{"formula": "tetragonal Al4Li3Sr2Si", "sg": "P-4m2, no. 115", "xc": "DFT (PBEsol)", "formation energy [eV/atom]": -0.1}
{"formula": "rhombohedral Cd7Se6Te", "sg": "R3m, no. 160", "xc": "rev-vdW-DF2", "remark": "doubtful: it includes the strain energy of another functional's geometry", "formation energy [eV/atom]": -0.5}
{"formula": "trigonal TiSSe", "sg": "P-3m1, no. 164", "xc": "HSE06+D3(BJ)", "formation energy [eV/atom]": -1.4}
{"formula": "orthorhombic Nb2CaO5", "sg": "Pmmn, no. 59", "xc": "DFT (r2SCAN)", "formation energy [eV/atom]": -2.8}
{"formula": "trigonal Sc2LaNS2", "sg": "P-3m1, no. 164", "xc": "hybrid DFT (HSE06)", "formation energy [eV/atom]": -2.0}
{"formula": "Ti2Ni2Cu2InAl", "sg": "P-4m2", "xc": "PET-OMat-S (machine-learned potential)", "formation energy [eV/atom]": -0.4}
{"formula": "triclinic GaAlCdSe3Te", "sg": "P1, no. 1", "xc": "r2SCAN+D3(BJ)-ATM", "remark": "doubtful: it includes the strain energy of another functional's geometry", "formation energy [eV/atom]": -0.8}
{"formula": "AlInF4", "sg": "C2/c", "xc": "DFT (r2SCAN)", "formation energy [eV/atom]": -3.2}
{"formula": "orthorhombic In5As2PSO2", "sg": "Pmm2, no. 25", "xc": "DFT (PBEsol)", "formation energy [eV/atom]": -0.5}
{"formula": "cubic Sc4Si3", "sg": "I-43d, no. 220", "xc": "DFT (r2SCAN)", "formation energy [eV/atom]": -0.8}
{"formula": "HfZrMoRh", "sg": "P4mm", "xc": "WC", "remark": "doubtful: it includes the strain energy of another functional's geometry", "formation energy [eV/atom]": -0.5}
{"formula": "TiSi4TaC6", "sg": "P3m1", "xc": "r2SCAN+SOC", "formation energy [eV/atom]": -0.2}
{"formula": "EuAg2Si2", "sg": "I4/mmm", "xc": "DFT (PBEsol)", "formation energy [eV/atom]": -0.4}
{"formula": "cubic BiAuBa2", "sg": "Fm-3m, no. 225", "xc": "DFT (r2SCAN)", "formation energy [eV/atom]": -1.0}
{"formula": "trigonal GeZr2S3Se3", "sg": "P3m1, no. 156", "xc": "DFT-LDA", "remark": "doubtful: it includes the strain energy of another functional's geometry", "formation energy [eV/atom]": -1.1}
{"formula": "cubic NiSiP", "sg": "F-43m, no. 216", "xc": "r2SCAN-L", "formation energy [eV/atom]": -0.1}
{"formula": "orthorhombic CdCa2O3", "sg": "Immm, no. 71", "xc": "RPA@r2SCAN", "formation energy [eV/atom]": -2.6}
{"formula": "tetragonal Au4HfSc", "sg": "P4/mmm, no. 123", "xc": "PET-MAD-S 1.6 (machine-learned potential)", "formation energy [eV/atom]": -0.7}
{"formula": "kesterite ZnCu2GeTe4", "xc": "SevenNet-l3i5 (machine-learned potential)", "formation energy [eV/atom]": -0.2}
{"formula": "tetragonal Zn2PdAg", "sg": "P4/mmm, no. 123", "xc": "hybrid DFT (HSE06)", "remark": "doubtful: it includes the strain energy of another functional's geometry", "formation energy [eV/atom]": -0.4}
{"formula": "orthorhombic ZrMnAu2Se4", "sg": "Fmm2, no. 42", "xc": "DFT (r2SCAN)", "formation energy [eV/atom]": -0.6}
{"formula": "Ge6SiC", "sg": "P3m1", "xc": "MS0", "formation energy [eV/atom]": 0.3}
{"formula": "orthorhombic Al2GaPdIr2Ti3", "sg": "Amm2, no. 38", "xc": "DFT (r2SCAN)", "formation energy [eV/atom]": -0.9}
{"formula": "tetragonal Bi4Pb2CdBe", "sg": "I-4, no. 82", "xc": "r2SCAN+SOC", "remark": "doubtful: it includes the strain energy of another functional's geometry", "formation energy [eV/atom]": 0.1}